DFT results

amorphous SiO2 with 4.1 OH per nm², reaction [C4H11O2Si]* + Ru(tmm)(CO)3 → [C4H11O2Si]Ru(tmm)(CO)2* + CO (Ru(tmm)(CO)3 = tricarbonyl(trimethylenemethane)ruthenium) at a full inhibitor layer of butyltrihydroxysilane (bound by Si(nBu)(OH)3 + H* → SiC4H11O2* + H2O; 2.8 per nm²), 1.45 nm² cell, gas at 10 Pa by transition-state theory on ωB97M-V//r2SCAN+rVV10 (remark: not checked against measurements; an unconfirmed saddle; one patch of a glass that a learned potential made; the separated products may be too high; the slab has a lower form; with estimated vibrations) => log10 of the site-normalized net reaction rate in s⁻¹ at 150 °C, with competing channels neglected -12.0, log10 of the site-normalized net reaction rate in s⁻¹ at 250 °C, with competing channels neglected -10.1, log10 of the site-normalized net reaction rate in s⁻¹ at 350 °C, with competing channels neglected -8.7
clean copper (111) surface, reaction Ru(EtCp)2 → Ru(EtCp)* + EtCp* (Ru(EtCp)2 = bis(ethylcyclopentadienyl)ruthenium) at a full inhibitor layer of benzotriazole (bound by benzotriazole → C6H4N3* + ½ H2; 4.7 per nm²), 1.48 nm² surface unit cell, gas-phase pressure of 10 Pa by transition-state theory on rev-vdW-DF2//r2SCAN+rVV10 (remark: not checked against measurements; a surface atom is drawn up, over an unknown barrier; from a constrained structure, not a true saddle; the final products' energy is unknown; with estimated vibrations) => log10 of the site-normalized net reaction rate in s⁻¹ at 150 °C, with competing channels neglected -45.4, log10 of the site-normalized net reaction rate in s⁻¹ at 250 °C, with competing channels neglected -36.8, log10 of the site-normalized net reaction rate in s⁻¹ at 350 °C, with competing channels neglected -31.0
amorphous WO3 surface bearing 4.1 OH groups per square nanometer, a model of the native oxide on W metal, reaction [C4H9S]* + MoCl5 → Cl* + [C4H9S]MoCl4 at a full inhibitor layer of butanethiol (bound by BuSH + OH* → C4H9S* + H2O; 4.1 per nm²), less one molecule per cell,, 1.46 nm² surface unit cell, gas-phase pressure of 10 Pa by transition-state theory on optB88-vdW//r2SCAN+rVV10 (remark: not checked against measurements; from a constrained structure, not a true saddle; one patch of a glass that a learned potential made; with estimated vibrations) => log10 of the site-normalized net reaction rate in s⁻¹ at 250 °C, with competing channels neglected -1.2, log10 of the site-normalized net reaction rate in s⁻¹ at 400 °C, with competing channels neglected -0.3, log10 of the site-normalized net reaction rate in s⁻¹ at 550 °C, with competing channels neglected -0.3
amorphous Si2N2O (1.7 NH2/nm², 3.4 OH/nm², 3.4 NH/nm²), reaction O-[C3H9Si]* + MoO2Cl2 → O-MoOCl2(O[C3H9Si])* at a full inhibitor layer of (dimethylamino)trimethylsilane (bound by SiMe3(NMe2) + H* → SiC3H9* + C2H7N; 2.5 per nm²), less one molecule per cell,, 1.18 nm² surface unit cell, gas-phase pressure of 10 Pa by transition-state theory on optB88-vdW//r2SCAN+rVV10 (remark: not checked against measurements; an unconfirmed saddle; its edge-sharing tetrahedra may be unusually reactive; one patch of a glass that a learned potential made; the product can fall back, so it assumes a further step that takes 1 s; the slab has a lower form; with estimated vibrations) => log10 of the site-normalized net reaction rate in s⁻¹ at 250 °C, with competing channels neglected -12.5, log10 of the site-normalized net reaction rate in s⁻¹ at 400 °C, with competing channels neglected -12.2, log10 of the site-normalized net reaction rate in s⁻¹ at 550 °C, with competing channels neglected -12.7
bare W(110), reaction SiMe2(nBu)(NMe2) → C8H20NSi* + H* (by C-H scission; SiMe2(nBu)(NMe2) = butyl(dimethylamino)dimethylsilane), 1.13 nm² cell, gas at 10 Pa by transition-state theory on r2SCAN+rVV10 (remark: this method missed its lab check on sticking probabilities; crowded by its periodic images) => log10 of the site-normalized net reaction rate in s⁻¹ at 150 °C, with competing channels neglected 4.3, log10 of the site-normalized net reaction rate in s⁻¹ at 250 °C, with competing channels neglected 4.3, log10 of the site-normalized net reaction rate in s⁻¹ at 350 °C, with competing channels neglected 4.2, log10 of the site-normalized net reaction rate in s⁻¹ at 450 °C, with competing channels neglected 4.2
a-Si3N4 with 4.3 NH2/nm² and 4.3 NH/nm², reaction N-H* + MoO2Cl2 → N-MoO2Cl* + HCl at a full inhibitor layer of benzenethiol (bound by PhSH + NH2* → C6H5S* + NH3; 3.4 per nm²), 1.16 nm² surface unit cell, gas-phase pressure of 10 Pa by transition-state theory on ωB97M-V//r2SCAN+rVV10 (remark: not checked against measurements; its edge-sharing tetrahedra may be unusually reactive; one patch of a glass that a learned potential made; the slab has a lower form; with estimated vibrations) => log10 of the site-normalized net reaction rate in s⁻¹ at 250 °C, with competing channels neglected -8.8, log10 of the site-normalized net reaction rate in s⁻¹ at 400 °C, with competing channels neglected -6.9, log10 of the site-normalized net reaction rate in s⁻¹ at 550 °C, with competing channels neglected -5.7
clean (100)-oriented TiN surface, reaction ethanedithiol → C2H5S2* + H* (by S-H scission, on the surface's metal atoms; ethanedithiol = 1,2-ethanedithiol), 1.16 nm² surface unit cell, gas-phase pressure of 10 Pa by transition-state theory on optB88-vdW//r2SCAN+rVV10 (remark: r2SCAN+rVV10 missed its lab check on sticking probabilities; a structure isn't fully relaxed; assumes that the H is carried off; its electronic state is in doubt; with estimated vibrations) => log10 of the site-normalized net reaction rate in s⁻¹ at 150 °C, with competing channels neglected 4.4, log10 of the site-normalized net reaction rate in s⁻¹ at 250 °C, with competing channels neglected 4.3, log10 of the site-normalized net reaction rate in s⁻¹ at 350 °C, with competing channels neglected 4.0, log10 of the site-normalized net reaction rate in s⁻¹ at 450 °C, with competing channels neglected 3.5
a-Ta2O5 slab with 4.7 OH per nm² following the reaction MoCl5 → MoCl4(ads) + Cl(ads) (one O migrates from the surface onto Mo during relaxation of the product), reaction MoOCl4* + H2 → MoHCl4(OH)*, 1.27 nm² surface unit cell, gas-phase pressure of 10 Pa by transition-state theory on HSE06-D3(BJ)//r2SCAN+rVV10 (remark: not checked against measurements; a higher saddle may lie on the way; one patch of a glass that a learned potential made; the precursor's own reaction is doubtful; the product can fall back, so it assumes a further step that takes 1 s; the reference surface relaxed to a lower form; the slab has a lower form; with estimated vibrations) => log10 of the site-normalized net reaction rate in s⁻¹ at 150 °C, with competing channels neglected -21.4, log10 of the site-normalized net reaction rate in s⁻¹ at 250 °C, with competing channels neglected -19.5, log10 of the site-normalized net reaction rate in s⁻¹ at 350 °C, with competing channels neglected -18.2, log10 of the site-normalized net reaction rate in s⁻¹ at 450 °C, with competing channels neglected -17.3
clean molybdenum (110) surface, reaction Ru(EtCp)2 → C14H17Ru* + H* (by C-H scission; Ru(EtCp)2 = bis(ethylcyclopentadienyl)ruthenium) at a full inhibitor layer of acetic acid (bound by AcOH → C2H3O* + O* + ½ H2; 3.9 per nm²), 1.54 nm² surface unit cell, gas-phase pressure of 10 Pa by transition-state theory on rev-vdW-DF2//r2SCAN+rVV10 (remark: not checked against measurements; assumes that the H is carried off; with estimated vibrations) => log10 of the site-normalized net reaction rate in s⁻¹ at 150 °C, with competing channels neglected -9.5, log10 of the site-normalized net reaction rate in s⁻¹ at 250 °C, with competing channels neglected -8.0, log10 of the site-normalized net reaction rate in s⁻¹ at 350 °C, with competing channels neglected -6.9
clean platinum (111) surface, reaction [C2H4O]H* + MoO2Cl2 → [C2H4O]MoO2Cl* + HCl at a full inhibitor layer of ethanol (bound by EtOH → C2H5O* + ½ H2; 4.2 per nm²), 1.67 nm² surface unit cell, gas-phase pressure of 10 Pa by transition-state theory on rev-vdW-DF2//r2SCAN+rVV10 (remark: not checked against measurements; an unconfirmed saddle; the reference layer relaxed to a lower form; the separated products may be too high; with estimated vibrations) => log10 of the site-normalized net reaction rate in s⁻¹ at 250 °C, with competing channels neglected -1.1, log10 of the site-normalized net reaction rate in s⁻¹ at 400 °C, with competing channels neglected -0.9, log10 of the site-normalized net reaction rate in s⁻¹ at 550 °C, with competing channels neglected -0.6
clean ruthenium (0001) surface, reaction Ru(tmm)(CO)3 → Ru(tmm)(CO)2* + CO* (Ru(tmm)(CO)3 = tricarbonyl(trimethylenemethane)ruthenium) at a full inhibitor layer of HCOOH (bound by HCOOH → CHO2* + ½ H2; 7.6 per nm²), less one molecule per cell,, 1.57 nm² surface unit cell, gas-phase pressure of 10 Pa by transition-state theory on optB88-vdW//r2SCAN+rVV10 (remark: not checked against measurements; from a constrained structure, not a true saddle; the inhibitors move aside, over an unknown barrier; the product can fall back, so it assumes a further step that takes 1 s; the top may be a constrained point on the way into the layer; with estimated vibrations) => log10 of the site-normalized net reaction rate in s⁻¹ at 150 °C, with competing channels neglected -9.6, log10 of the site-normalized net reaction rate in s⁻¹ at 250 °C, with competing channels neglected -10.5, log10 of the site-normalized net reaction rate in s⁻¹ at 350 °C, with competing channels neglected -11.1
hydroxylated m-ZrO2(-111) surface (4.5 bridging OH/nm²), reaction O-H* + MoO2Cl2 → O-MoO2Cl* + HCl at a full inhibitor layer of butanethiol (bound by BuSH + OH* → C4H9S* + H2O; 3.0 per nm²), 1.33 nm² surface unit cell, gas-phase pressure of 10 Pa by transition-state theory on r2SCAN+rVV10 (remark: not checked against measurements; from a constrained structure, not a true saddle; the products lie above the transition state; the separated products may be too high; with estimated vibrations) => log10 of the site-normalized net reaction rate in s⁻¹ at 550 °C, with competing channels neglected 3.7